Compound & Space group & System & Functional & Result \\
\hline
PdAuInSb & P3m1 & - & PET-OMAD-S (machine-learned potential) & VRH shear modulus G 24.99 GPa; Young's modulus E in the Hill approximation 69.11 GPa; C11 115.8 GPa; C12 89.89 GPa; C13 77.65 GPa; C33 169.9 GPa \\
LiBePS4 & I-4 & - & PET-OMat-S (machine-learned potential) & atomic volume 19 Å^3/atom \\
ordered Sn0.625Si0.375 & No. 215 & - & PET-OMAD-S (machine-learned potential) & VRH shear modulus G 23.95 GPa; Young's modulus E in the Hill approximation 62.16 GPa; highest zone-center phonon frequency of the computed cell 323.4 cm-1; ΔH_mix from the Fd-3m end members Sn and Si 127.3 meV atom⁻¹; Hill-averaged Poisson ratio 0.298; empirical-model Hv 3.616 GPa \\
purple plague (AuAl2) & Fm-3m & -1% biaxial strain in the (001) plane & r²SCAN & basal-plane ρλ 10.26 10⁻¹⁶ Ω m²; ρ × λ parallel to the c axis 9.661 10⁻¹⁶ Ω m²; strain energy 1.474 meV atom⁻¹; average in-plane stress (tensile positive) -1.281 GPa \\